Calculated properties

Within r²SCAN, AlN:Ge (P6_3mc, N_Ge = 6.7×10²⁰ cm⁻³, substitutional on 1.39% of the Al sublattice) (neutral dopants in a periodic supercell, undoped r2SCAN lattice parameters, without SOC) (remark: not checked against measurements) is found to have a mean energy of the majority-spin Ge p level in the conduction band (above the valence band edge) of 5.67 eV, a bottom of the majority-spin Ge p level in the conduction band (above the valence band edge) of 5.60 eV, a top of the majority-spin Ge p level in the conduction band (above the valence band edge) of 5.73 eV, a filling of the majority-spin Ge p level in the conduction band of 0.0 % and a share on Ge of the majority-spin Ge p level in the conduction band of 28 %.